optB88-vdW//r²SCAN+rVV10 run on bare molybdenum(110), MoCl5 adsorbed on a full inhibitor layer of 2,2,6,6-tetramethyl-3,5-heptanedione (enol) (bound by Hthd → C11H19O2* + ½ H2; 1.3 per nm²), 1.54 nm² surface unit cell (remark: not checked against measurements; its electronic state is in doubt) finished: molecular E_ads, negative for exothermic adsorption = -5.62 eV